rev-vdW-DF2 predicts that the band of the symmetric W-Cl stretch of Cl bonded to Ir and W (one mode per cell) at the reacting site after the step WCl5 → WCl4* + Cl* on bare (111)-oriented Ir (1.0 nm² cell) (remark: the product may have lower forms) has an average length of the bonds undergoing the stretching vibration of 2.397 angstrom.
detailed balance with unit sticking on RPBE//rev-vdW-DF2 predicts that Ni(tmeda)Cl2 adsorbed on Al-terminated NiAl(100) (tmeda: tetramethylethylenediamine) (remark: the same calculation in rev-vdW-DF2 missed its lab check on binding energies; may be bound too weakly, as this method favours another spin; some starts fell apart, so it may be short-lived) has a log10 k_des (s⁻¹) at 200 °C of -16.9, a log10 k_des (s⁻¹) at 300 °C of -10.9 and a log10 k_des (s⁻¹) at 400 °C of -6.7.
B2GP-PLYP-D3(BJ)//ωB97X-D3(BJ) predicts that the gas-phase ion-pair formation e⁻ + Co(vtms)(CO)(NO) → Co(CO)(NO)⁻ + SiMe3(vinyl)⁺ + e⁻ (vtms: vinyltrimethylsilane) (remark: not checked against measurements) has a 0 K thermochemical threshold energy of 9.32 eV.
DFT-HSE06 gives the complex formed by a N substitutional on O and a Si substitutional on La in A-type La2O3 (charge +1, spin 1/2, on the O site with 6 La at a mean 2.73 Å, about Cs symmetry, nucleus: O with 1 Si at 1.65 Å and 3 La at 2.67 to 2.82 Å, 3.15 Å from the atom with the most spin, mean of 2 alike) (remark: this charge is never the stable one) an isotropic hyperfine parameter a for ¹⁷O of -4.63 MHz, a ¹⁷O dipolar hyperfine coupling T (A∥ = a_iso + 2T) of -2.50 MHz, a C_Q(¹⁷O) of -3.15 MHz, an asymmetry parameter of the electric-field-gradient (EFG) tensor of 0.16, an integrated spin magnetization in the atom's Voronoi volume of 0.016 electrons and a s contribution to the site's PAW-sphere spin magnetisation of 0.001 electrons.
rev-vdW-DF2//r²SCAN+rVV10 gives the reaction O-AlMeCl* + H2 → O-AlHCl* + CH4 (co-reactant's ligand exchange; following O-H* + AlMe2Cl → O-AlMeCl* + CH4; the grafted Al is bonded to one O and one OH of the surface) on α-cristobalite SiO2(101) surface with 4.9 single silanol groups/nm² (1.63 nm² cell) (remark: r2SCAN+rVV10 missed its lab check on barriers) an E_a (from the adsorbed state) of 1.88 eV, a TS energy relative to isolated reactants of 1.81 eV, a ΔE‡_rev (adsorbed products → TS) of 2.10 eV and an effective barrier with desorption included (largest climb from any state to a later one along the reaction path) of 1.88 eV.
HSE06 ΔSCF on r²SCAN+rVV10 geometries predicts that a C atom (in C8H26N4Sn; bonded to 3 H and N; one of 8 alike) of reacted Sn(NMe2)4 (turned into C8H26N4Sn (with H2 from the slab, on Ge)) on OH/H-terminated Si0.5Ge0.5(100) (OH on Si and H on Ge of each dimer, alternating sides along the row) (coverage 0.82 per nm²) (remark: its lab check passed, but had no case like this; one random arrangement of the alloy; other products may be lower) has a C 1s binding energy (referenced to the vacuum level of the adsorbate-free surface, calibrated to one measured line) of 290.11 eV.
DFT-r2SCAN gives a near-interface V_Si at the polar faces of 4H-SiC under nitrided SiO2 (3.8 Å into the 4H-SiC from interface 2, the C face, (000-1), of 4H-SiC against nitrided SiO2, at a site bonded to 4 C) (remark: one site in one model; the defect moves or rebonds away from this site; the same calculation in HSE06 missed its lab check) a defect effective U parameter centered on charge state -1 of 0.90 eV.
DFT-r2SCAN gives B substituting for Pd in amorphous Pd80Si20 (mean over sites) (remark: a learned potential made the glass) an atoms-in-molecules (AIM) charge on B of 0.36 e, a Bader atomic volume of B of 7.2 Å³, a magnetic moment on B of 0 μ_B and a d_NN of B of 2.04 angstrom.
PBEsol ΔSCF on r²SCAN+rVV10 geometries predicts that an F atom (bonded to C; F-C 1.34 Å; one of 3 alike) of intact adsorbed hexafluoroacetylacetone (enol) on bare a-InGaZnO4 (coverage 0.86 per nm²) (remark: not checked against measurements; one small patch, and a learned potential made the glass; at best metastable, as a reacted form is lower; a bond of the surface opens) has a F 1s chemical shift relative to F bonded to C in gas-phase Hhfac, mean over 3 alike atoms of -1.03 eV.
DFT-r2SCAN predicts that an O atom (neighbours Zn at 2.00 Å (which has 4 O), Zn at 2.03 Å (5 O), In at 2.13 Å (5 O), In at 2.19 Å (5 O)) in amorphous indium-zinc oxide (1:2 In:Zn) (defect-free, quenched sample 3) (remark: not checked against measurements; a learned potential made the glass) has an O 1s XPS binding energy shift (initial-state approximation) referenced to the mean of all O sites in the defect-free film of 0.15 eV.
r²SCAN+rVV10//rev-vdW-DF2 predicts that 1,3-CHD/Rh(100) (chd: 1,3-cyclohexadiene) (remark: the same calculation in rev-vdW-DF2 missed its lab check on binding energies) has a harmonic ΔG_ads at 200 °C, 10 Pa of -1.79 eV, a harmonic ΔG_ads at 300 °C, 10 Pa of -1.50 eV and a harmonic ΔG_ads at 400 °C, 10 Pa of -1.22 eV.
DFT-r2SCAN predicts that Re substituting for Ta in amorphous Ir45Ta55 (mean over sites) (remark: not checked against measurements; a learned potential made the glass; only 2 sites gave a value) has a substitutional defect formation energy (bulk Re and bulk Ta reservoirs) of -0.04 eV.